Computed values

[r²SCAN] cubic diamond (C), N_C-Si_C complex, charge -1 (remark: such values missed their lab check): initial-state C 1s core-level binding-energy shift relative to the perfect crystal, averaged over 2 atoms 1.8 Å from the defect center = -0.14 eV, initial-state ΔBE(C 1s) vs. defect-free crystal (single atom at r = 2.0 Å from defect center) = -2.26 eV, initial-state ΔBE(C 1s) vs. defect-free crystal (single atom at r = 2.1 Å from defect center) = -3.56 eV, initial-state C 1s core-level binding-energy shift relative to the perfect crystal, averaged over 2 atoms 2.3 Å from the defect center = -2.01 eV, initial-state C 1s core-level binding-energy shift relative to the perfect crystal, averaged over 2 atoms 2.5 Å from the defect center = -0.88 eV, initial-state ΔBE(C 1s) vs. defect-free crystal (single atom at r = 2.6 Å from defect center) = -0.49 eV
[rev-vdW-DF2] CH3-covered Si-terminated HfSi(210) surface (cell axes b < c < a), 1.07 nm² cell: Φ at 10.3 adsorbates per nm² = 4.37 eV, average net Bader charge on each adsorbate at 10.3 nm^-2 = -0.55 e, Φ at 11.2 adsorbates per nm² = 4.38 eV, average net Bader charge on each adsorbate at 11.2 nm^-2 = -0.54 e
[ωB97M-V//r²SCAN+rVV10] amorphous SiO2 with 4.1 OH per nm², reaction [C7H17NO2Si]H* + Hf(NMe2)4 → [C7H17NO2Si]Hf(NMe2)3* + HNMe2 (Hf(NMe2)4 = tetrakis(dimethylamido)hafnium) at a full inhibitor layer of (3-aminopropyl)triethoxysilane (bound by APTES + H* → SiC7H18NO2* + C2H6O; 1.4 per nm²), 1.45 nm² cell (remark: not checked against measurements; one patch of a glass that a learned potential made; the slab has a lower form): reaction energy to the adsorbed products, relative to the separated reactants = -1.17 eV, ΔE_rxn (separated reactants → separated products) = -0.32 eV
[LAK on r²SCAN geometries] InGaZnO4 in a low-density amorphous state at 5.53 g/cm³, O atom (bonded to 1 In, 2 Ga and 1 Zn; 3.07 Å from the defect) at interstitial H (charge +1; as a hydroxyl; nearest metals Zn at 2.4 Å, Ga at 2.6 Å, Ga at 2.6 Å, In at 3.1 Å and Zn at 3.2 Å) (remark: such values missed their lab check; a learned potential made the glass): ¹⁷O quadrupole coupling constant (C_Q) = -2.79 MHz
[RPBE//rev-vdW-DF2] bond-breaking step SiH4* → SiH3* + hydrogen adatom on molybdenum (110) with a preadsorbed (CH3)3CN density of 1.7 nm⁻², 1.75 nm² cell (remark: an adsorbed state may be short-lived; it may split as it lands; no saddle was found on the path; the top lies below the separated reactants or products): peak energy of the proposed reaction pathway with respect to the adsorbed reactant = -0.01 eV
[HSE06] vacancy–substitutional complex V_Se–Zr_Mo in a freestanding 2H-MoSe2 sheet: favoured charge state q for EF in the middle of the gap = -1 e, most positive stable charge state = 0.00 e, q_min (stable charge states) = -2 e
[binary-encounter-Bethe (BEB) theory on Hartree-Fock orbitals with an ωB97M-V threshold] gaseous PH2(NCO), name: (isocyanato)phosphine (remark: not checked against measurements): total electron-impact ionization cross section at 70 eV = 7.86 Å², total electron-impact ionization cross section at 100 eV = 7.79 Å², total electron-impact ionization cross section at 200 eV = 6.33 Å², total electron-impact ionization cross section at 500 eV = 3.79 Å², total electron-impact ionization cross section at 1000 eV = 2.31 Å²
[scalar-relativistic r²SCAN] single gas-phase pair of neutral C and Lu atoms, lowest electronic state found, the interaction energy over the bare nuclei's repulsion (remark: not checked against measurements): φ(r = 0.2 Å) = 0.224, φ(r = 0.25 Å) = 0.170, φ(r = 0.3 Å) = 0.132, φ(r = 0.35 Å) = 0.104, φ(r = 0.4 Å) = 0.0823, φ(r = 0.45 Å) = 0.0655
[PBE0-D3(BJ) on r²SCAN+rVV10 geometries] vitreous Si2N2O, reaction Si-N + NH3 → Si-NH2 + H-N of one molecule with one Si-N bond, at one 1.79 Å bond picked for a low transition state, with the attacked Si bonded to 4 N, and the leaving N to 3 Si at angles of 93° and 156° to the bond (remark: barely checked against measurements; a learned potential made the glass; probably about 0.2 eV too low, to judge by coupled cluster on molecules): energy of the activated complex relative to the free gas and the bare glass = -0.07 eV, reaction barrier measured from the molecule's most stable state beside the bond = 0.42 eV
[BEEF-vdW on rev-vdW-DF2 geometries] bare monoclinic HfO2(-111), ordered monolayer of the sulfonic acid C12H26O3S (R-SO3H → RSO3* + H*, R = dodecyl, H* on a surface anion), 2.29 molecules per nm², 1 per cell (remark: not checked against measurements): energy change per molecule on reaction of the gas with the uncoated surface (negative if energy is released) = -3.44 eV
[ωB97M-V//ωB97X-D3(BJ)] gaseous SnCl(NMe2)2⁺, cation of: chlorobis(dimethylamido)tin (remark: a ground state's spin is unsure): ground state multiplicity M = 1
[BEEF-vdW on rescaled rev-vdW-DF2 geometries] Ti_Ru in RuAl(110) (Al/Ru-terminated, site depth 2.1 Å) (remark: the same calculation in rev-vdW-DF2 missed its lab check on pure metals): reaction energy ΔE for host + Ti(s) → Ti-substituted host + Ru(s) = -0.88 eV, energy of segregation from the corresponding site 4.2 Å deep to this site (negative if favorable) = -0.87 eV
[transition-state theory on r²SCAN+rVV10] hydrogenated amorphous silicon (a-Si:H) containing 10% hydrogen (H12Si108 supercell), reaction Si-H + HF → Si-F + H2 of one molecule with one Si-H bond, at one 1.5 Å bond picked for a low product, with the attacked Si bonded to 1 H and 3 Si, and the leaving H to 1 Si (remark: not checked against measurements; a learned potential made the glass; may be several orders of magnitude too high; no tunnelling or back reaction): log₁₀ k (k in s⁻¹, from the reactant complex, 25 °C) = -10.7
[scalar-relativistic CCSD(T)] an isolated pair of neutral Al and Sb atoms, lowest electronic state found, relative to the separate atoms (remark: not checked against measurements; the basis may hold a barely bound electron too tightly): interatomic potential at 0.4 Å = 2353.9 eV
[rev-vdW-DF2//r²SCAN+rVV10] GaN(10-10), with one OH on each top Ga and one H on each top N, etch step *Ga + *OH + HF(g) + H2O(g) → *Ga-F + H2O(g) + H2O(g) (HF turning OH into H2O, with H2O as the proton's relay), 0.99 nm² cell (remark: not checked against measurements): activation barrier relative to the adsorbed reactants = 0.28 eV, ETS (relative to separated reactants) = -0.96 eV, Ea,rev (from adsorbed products) = 0.25 eV, overall Ea (max. rise from any state to a later one, incl. desorption) = 1.02 eV
[r²SCAN] zircon-type HfO4Si, Va_O defect, charge +2, atom: Si with 4 O at 1.60 to 1.76 Å, 2.5 Å from the defect: QTAIM atomic charge of Si in the ground state = 3.16 e, Si Bader charge variation ΔQ with respect to the perfect lattice = -0.03 e